Simulation summary

With DFT (r2SCAN), we obtain for the P-vacancy pair (P_{C}–V_{C}) in 4H-silicon carbide in P6₃mc (4H polytype, charge -1, C1 symmetry, atom: the defect's P, with 4 Si as neighbours) (remark: the structure may be metastable in r2SCAN) a maximum eigenvalue of the atom's 3×3 on-site Hessian block (all other atoms frozen) of 25.2 eV/Å², an intermediate principal value of the onsite force-constant tensor Φ_ii (all other atoms clamped) of 23.2 eV/Å² and a self-force constant along the softest principal axis with the rest of the lattice frozen of 18.0 eV/Å².